Calculated properties

cadmium aluminate (CdAl2O4) [P-42m]; r2SCAN; G_H 39.77 GPa; modulus of elasticity (Hill average) 107.0 GPa; C11 145.5 GPa; C12 116.0 GPa; C13 82.80 GPa
Cu5CoPd3Pt [Pmm2]; HSE06; DOS within ~0.2 eV of E_F 0.291 states/eV per atom; spin polarization ratio near the Fermi energy -10.43 %; maximum site-projected spin moment 2.377 Bohr magnetons
SmMn2Ge2 [I4/mmm]; PBEsol+SOC; DOS within ~0.2 eV of E_F 2.188 states/eV per atom; maximum site-projected spin moment 5.253 Bohr magnetons; maximum absolute m_orb over all atomic sites 1.883 Bohr magnetons
In3B2SbAs4 [Imm2], -3.6% [100] uniaxial strain, lateral dimensions fixed; r2SCAN; average nearest-neighbor distance 2.353 Å; minimum distance from In to its nearest neighbors 2.545 Å; maximum first-shell bond length around indium 2.772 Å